Compound; System; Method; Remark; Result
dissociation of [Al(OH)(H2O)5]²⁺ into [Al(OH)2(H2O)3]⁺, H2O and H⁺ in water; -; ωB97M-V/SMD//B3LYP-D4 with 12 explicit outer waters plus a DLPNO-CCSD(T) correction found without them; "the same calculation in ωB97M-V/SMD missed its lab check; the method's mean absolute error on like measurements is 1.9 log units"; pKa at 25 °C 7.0
the aqueous equilibrium [Ti(C6H4O2)(OH)2(H2O)2] ⇌ [Ti(C6H4O2)(OH)3(H2O)]⁻ + H⁺; ligand, in any protonation state: catecholate; PBE0-D3(BJ)/SMD//B3LYP-D4 with no outer waters and a literature proton hydration energy; "the same calculation in ωB97M-V/SMD missed its lab check; the method's mean absolute error on like measurements is 4.1 log units"; pKa at 25 °C 5.6
deprotonation of aqueous [Cr(C6H5N3)(H2O)5]³⁺ to give [Cr(C6H5N3)(OH)(H2O)4]²⁺ and H⁺; ligand, in any protonation state: benzotriazole; ωB97M-V/SMD//B3LYP-D4 with no outer waters and a literature proton hydration energy; "this method missed its lab check; the method's mean absolute error on like measurements is 4.1 log units"; "pKa at 25 °C -5.4; standard Gibbs energy of reaction at 25 °C -30.7 kJ/mol"
the aqueous equilibrium [Mn(OH)(H2O)5]²⁺ ⇌ [Mn(OH)2(H2O)4]⁺ + H⁺; -; ωB97M-V/C-PCM//B3LYP-D4 with no outer waters and a literature proton hydration energy; the same calculation in ωB97M-V/SMD missed its lab check; pKa at 25 °C -5.9